Calculated properties

monoclinic ZrO2 (zirconium oxide) (space group No. 14), baddeleyite-type, a < b < c setting, β = 99°, relaxed (pure) shear on the (110)[001] slip system by r2SCAN → length of the most stretched Zr–O bond at 0% shear strain 2.162 angstrom, length of the most stretched Zr–O bond at 1.4% shear strain 2.179 angstrom, length of the most stretched Zr–O bond at 3.5% shear strain 2.205 angstrom, length of the most stretched Zr–O bond at 7% shear strain 2.257 angstrom, length of the most stretched Zr–O bond at 8.8% shear strain 2.289 angstrom, length of the most stretched Zr–O bond at 10.5% shear strain 2.323 angstrom